Computed values

Formula & System & Theory & Remark & ε$_{vert}$(+3→+2) − E$_{VBM}$(Al$_{0.25}$Ga$_{0.75}$N) [eV] & E$_{relax}$ after vertical transition (+3 → +2) [eV] & ε$_{vert}$(+2→+3) − E$_{VBM}$(Al$_{0.25}$Ga$_{0.75}$N) [eV] & E$_{relax}$ after vertical transition (+2 → +3) [eV] & ΔQ (+3/+2) [amu^½ Å] \\
\hline
Al-vacancy defect near the interface between Al$_{2}$O$_{3}$ and Al$_{0.25}$Ga$_{0.75}$N(0001) & 0.8 Å into Al$_{0.25}$Ga$_{0.75}$N from interface 1, Ga-face Al$_{0.25}$Ga$_{0.75}$N (0001) / Al$_{2}$O$_{3}$, mixed 3 N, 1 O coordination & HSE06 & one site in one model; the defect moves or rebonds away from this site; includes a wider rearrangement of the stack; not converged with the cell's size; this method missed its lab check; includes rebonding & 3.03 & 1.58 & -0.30 & 1.75 & 12.8 \\